First-principles data

* CdSTe (10% Te) in P63mc, randomly substituted solid solution: HSE06 calculated band gap with spin-orbit coupling 1.87 eV, calculated gap bowing 2.14 eV, bowing with spin-orbit coupling 3.05 eV
* Ba6Ni5O15 in R32, (10-11) surface, ending in O over BaNi and, on the other side, ending in O over BaO: r²SCAN+U mean surface energy 0.90 J/m², filled surface states above valence top 0.16 eV, empty surface states below conduction bottom 0.56 eV, mean tensile surface stress averaged over directions 0.4 N/m
* Zn5SeS4 in I-4m2, Se-on-Zn antisite (SeZn), 4e (0, 0, 0.2), under optimal growth conditions for forming this defect: r²SCAN with HSE06 band edges formation energy with Fermi level at valence band top (charge +2) 0.94 eV, formation energy with Fermi level at valence band top (charge +1) 1.27 eV, formation energy with Fermi level at valence band top (charge 0) 2.06 eV, formation energy with Fermi level at valence band top (charge -1) 4.16 eV, formation energy with Fermi level at valence band top (charge -2) 6.44 eV
* Zn2Rb2AsP in P-6m2, O on the As site (OAs), Δμ at the growth limit of lowest defect ΔH_f: r²SCAN+rVV10 with HSE06 band edges (remark: further charges may be stable) formation energy with Fermi level at valence band top (charge +1) 1.87 eV, formation energy with Fermi level at valence band top (charge 0) 2.93 eV, formation energy with Fermi level at valence band top (charge -1) 3.86 eV
* TiCaF6(111) surface in Fm-3m, terminated by a half layer of Ca, with 3 F beneath: r²SCAN outer atoms move out from slab middle (Ca) -2.35 Å
* Mo4ZrSc in F-43m, dilute Al impurity: r²SCAN (remark: it replaces Mo; with a chemical potential of 0.0 eV for the replaced atom) heat of solution from its element -0.49 eV
* Ca3AsCl3 in Pm-3m, C on As's site: r²SCAN+rVV10 with HSE06 band edges transition level above valence band (+1/0) 0.28 eV, transition level below conduction band (+1/0) 2.45 eV, transition level above valence band (0/-1) 1.12 eV, transition level below conduction band (0/-1) 1.61 eV
* Mg5TeSe4 in I-4m2: r²SCAN+rVV10 volume 27 Å³ per atom